Q: What does HSE06 give for the (001) surface of SnGe2 (space group I41/amd) (4.5 Å film, hydrogen-capped)?
A: The theoretical min. direct gap is 3.112 eV.

Q: What does LDA give for a (110)-oriented Sr3CaZn2 surface (space group P4mm, no. 99) (8.1 Å thick film)?
A: The theoretical band-gap energy is 0.00 eV.

Task: estimate the HISS result for a (10-10) slab of SrLa2Cu6 (film thickness ca. 13 Å, Miller–Bravais indices {11-20} in the underlying hexagonal lattice).
Answer: theoretical band-gap energy 0.00 eV

Task: estimate the HSE06 result for an indium substitutional on aluminum (InAl) in AuAl (space group P-6m2, no. 187) (doped with 8.33% indium).
Answer: density of states N(E) averaged over approximately E_F ± 0.4 eV 0.225 states/eV per atom

Task: estimate the SG4 result for Ni2AuSn4 (space group R-3m).
Answer: density of states N(E) averaged over approximately E_F ± 0.2 eV 0.383 states/eV per atom

Q: What does vdW-DF3-opt1 give for a (010)-oriented YNbN2 surface (space group Pnma, no. 62) (6.5 Å thick film)?
A: The work function is 3.47 eV.

Q: What does HSE06 give for RbNbS3 (space group Cmc21, no. 36) (remark: doubtful: the cells may differ in a second way, such as a distortion that only some of them made, so their differences needn't come from the stated change)?
A: The theoretical band-gap energy is 0.17 eV.

Q: What does r²SCAN give for a hafnium substitutional on gallium (HfGa) in Ga2S2Te (space group I41md, no. 109) (1 out of 16)?
A: The substitutional energy is 0.01 eV.